* (010) In4GaAs3Sb2 surface (Cm), thickness t = 4.4 Å: PBEsol electron affinity 3.72 eV
* (11-20) RbZnP surface (P-6m2), thickness t = 8.1 Å: r2SCAN+D3(BJ) electron affinity 1.86 eV
* (100) BaSe2S surface (P-421m), thickness t = 7.1 Å: mTASK electron affinity 3.06 eV
* TlMnCl3 (Pnma), (001) surface, 21.7 Å film: r²SCAN electron affinity 3.33 eV
* (11-20) KInO2 surface (P63/mmc), thickness t = 5.0 Å: r2SCAN+D4 electron affinity 2.28 eV
* (110) Fr2NaAsBr6 surface (Fm-3m), thickness t = 7.8 Å: r²SCAN electron affinity 3.13 eV
* BiIn3Sb2Te9 (Cm), sheet, 2 layers: rVV10 (remark: doubtful) electron affinity 5.14 eV
* (100) SrV3O8 surface (C2/m), thickness t = 4.3 Å: PBEsol electron affinity 5.44 eV
* (010) InGa2P2Sb surface (Imm2), thickness t = 8.2 Å: r²SCAN electron affinity 4.02 eV
* (11-20) Rb2NaMnH6 surface (P-3m1), thickness t = 11.9 Å: HSE06 electron affinity 1.48 eV
* (110) MgCu2SnSe4 surface (Pmn21), thickness t = 10.6 Å: HSE06 electron affinity 3.91 eV
* HfSHBr (R3m), 2D sheet, 1 monolayer: rev-vdW-DF2 (remark: doubtful) electron affinity 4.43 eV
* Sr2SeBr2, substitutional Te impurity at the Br site (Te_Br) in a sheet, on 1 of 14 sublattice sites: LDA (remark: doubtful) electron affinity 6.17 eV
* (010) Ga2Si2O7 surface (P21/c), thickness t = 14.1 Å: r2SCAN+D3(BJ) electron affinity 4.55 eV
* (11-20) CaZnSbH surface (R-3m), thickness t = 10.8 Å: r²SCAN electron affinity 3.20 eV
* HgZn2Te3 (Cc), (010) surface, 19.8 Å film: r²SCAN electron affinity 3.99 eV